Simulation summary

the TS of the protolysis RhCl(CO)2(g) + CH3CH2OH(g) → Rh(CH3CH2O)(CO)2(g) + HCl(g) (via the spin-singlet route) was studied in ωB97X-D3(BJ), where its H-Cl distance (forming bond) equals 1.53 Å and its H-Cl Mayer bond order (forming bond) equals 0.57.